[LDA] AsClMn₂ [#99]: net moment = 0.0 μB/atom
[PBEsol] BCCo₂Fe₂ [#6], uniaxial strain ∥ [100]: -3%: net moment = 0.7 μB/atom
[PBEsol] AlCo2 [Fd-3m]: net moment = 0.8 μB/atom
[PBE+U] Cu₄Ni₃O₈V [#166]: net moment = 0.3 μB/atom
[PBEsol+U] MgNiO₆Ti₂ [#146], +2% equibiaxial strain in (0001), other strain components zero: net moment = 0.2 μB/atom
[PBE] RuCoNiAl [F-43m]: net moment = 0.5 μB/atom
[PBE+U] CrF₃Na [#63]: net moment = 0.8 μB/atom
[LDA] Mn₂Sb₂Te₅ [#164]: net moment = 1.1 μB/atom